Calculated properties

According to PBEsol, F substituting for O in La3BiO (space group R-3m) (1 in 7) has a substitutional energy of 1.04 eV.